Computed values

compound, space group, case, theory, remark, result, measured
AuCaO2, C2/m, -, PBEsol+D3, -, me* 0.32 m_e, -
PZn2, C2/m, -, HSE06 hybrid DFT, -, atomic volume 16.3 Å³/atom, -
alpha-SSn, -, pressure: 1.5 GPa, HSE06 hybrid DFT, -, calculated VBM–CBM gap 1.11 eV, "SSn (Pnma) at ambient pressure: band gap = 1.08 eV (300 K, optical absorption)"
PtTiZr, Imma, -, r2SCAN meta-GGA, -, electron-phonon interaction constant lambda 0.509; electronic mean free path at room temperature 2.765 nm, -
AsBi4PSSe3, Cm, -, HISS, doubtful, me* 0.21 m_e, -
Ag3C6LiNa2, R32, [11-20] axis strained uniaxially by +2.25%, DFT (PBEsol), -, strain energy 0.367 meV atom⁻¹; σ_uniaxial (tensile > 0) 0.282 GPa, -
15R-CSi, R3m, [11-20] axis strained uniaxially by -1.6%, DFT-LDA, -, calculated VBM–CBM gap 1.74 eV, "unstrained CSi (15R, R3m): band gap = 2.99 eV (4.2 K)"
Mg3PbSSe3, Pmm2, -, DFT-LDA, -, atomic volume 27.3 Å³/atom, -
AuLa2LiO2Te2, P-4m2, (001) plane strained biaxially by +0.75%, DFT (PBEsol), -, softest optical mode frequency at q = 0 (negative if unstable) 38.25 cm^-1, -
SSeTeZn3, Cc, -, SevenNet-0+D3(BJ) (machine-learned potential), -, atomic volume 23.3 Å³/atom, -
CdN2Si, I-42d, pressure: 20 GPa, r2SCAN meta-GGA, -, volume change -8.377 %, -
Zn4S2SeTe, R3m, -, r2SCAN meta-GGA, -, average DOS within approximately ±0.2 eV of the Fermi level 0.153 states/eV per atom, -
In5P3Sb2, R3m, -, r2SCAN meta-GGA, -, cell length a 4.356 Å; cell length c 53.61 Å; volumetric mass density 5.149 g cm⁻³; mean nearest-neighbour (NN) spacing 2.612 Å, -
HfPtNiIn, F-43m, -, DFT (PBEsol), -, bulk elastic modulus 176 GPa, -
CaGa2O4, Fd-3m, -, vdW-DF-C09, -, direction-averaged hole mass mh (harmonic mean) 3.443 m_e, -
Al2Ca3GaNbO14Si2, C2, -, r2SCAN meta-GGA, doubtful, me* 2.43 m_e, -